First-principles data

| Compound | Method | Result |
|---|---|---|
| Ga_Si at the a-Ti<sub>0.50</sub>Si<sub>0.50</sub>/Si contact (sample 15, plane 1, site 3, neighbours: 2 Ti, 3 Si) | PET-MAD (a learned potential, unrelaxed) | segregation energy from the bulk -0.394 eV |
| Ga for Ge in the film (site 6, with 1 Ti, 4 Ge and 1 Si as neighbours) at a contact of amorphous Ti0.50(Si,Ge)0.50 on Si0.5Ge0.5, sample 11 | r2SCAN (VASP, unrelaxed) | segregation energy from the bulk -0.397 eV; shift of the electron barrier 0.0907 eV |
| As_Si at the a-Ti<sub>0.62</sub>Si<sub>0.38</sub>/Si contact (sample 2, plane 1, site 3, neighbours: 4 Ti, 3 Si) | PET-MAD (a learned potential, unrelaxed) | segregation energy from the bulk -0.0947 eV |
| In_Si at the a-Ti<sub>0.50</sub>Si<sub>0.50</sub>/Si contact (sample 11, plane 4, site 4, neighbours: 1 Ti, 4 Si) | PET-MAD (a learned potential, unrelaxed) | segregation energy from the bulk -0.381 eV |
| B-on-Si defect in atomic layer 5 (site 1, next to 4 Si atoms) of the Si/amorphous Ti<sub>0.50</sub>Si<sub>0.50</sub> junction, sample 1 | PET-MAD (a learned potential, unrelaxed) | segregation energy from the bulk -0.0699 eV |
| Sb_Si point defect with 5 Ti, 2 Ge and 1 Si neighbours in amorphous Ti<sub>0.50</sub>(Si,Ge)0.50 at its contact with the Si<sub>0.5</sub>Ge<sub>0.5</sub> substrate (site 2 of sample 22) | PET-MAD (a learned potential, unrelaxed) | segregation energy from the bulk -0.513 eV |
| Sn in a void of the film (site 1, with 1 Ti and 8 Si as neighbours) at a contact of amorphous Ti0.50Si0.50 on Si, sample 1 | r2SCAN (VASP, relaxed) | segregation energy from the bulk 0.0291 eV; shift of the electron barrier -0.00376 eV; volume added by the dopant 16.7 Å³ |
| As for Si in the film (site 7, with 4 Ti, 2 Ge and 2 Si as neighbours) at a contact of amorphous Ti0.33(Si,Ge)0.67 on Si0.5Ge0.5, sample 4 | HSE06 + spin-orbit coupling | segregation energy from the bulk -1.07 eV; shift of the electron barrier -0.0117 eV |